Simulation summary

amorphous HfO$_2$ surface bearing 6.7 OH groups per nm², reaction O-[C3H7Cl2Si]* + HfCl4 → O-HfCl3* + [C3H7Cl2Si]Cl* at a full inhibitor layer of trichloro(propyl)silane (bound by Si(nPr)Cl3 + H* → SiC3H7Cl2* + HCl; 2.5 per nm²), less one molecule per cell,, 1.19 nm² cell by ωB97M-V//r²SCAN+rVV10 (remark: not checked against measurements; one patch of a glass that a learned potential made) => reaction energy from the separated reactants to the adsorbed products -0.65 eV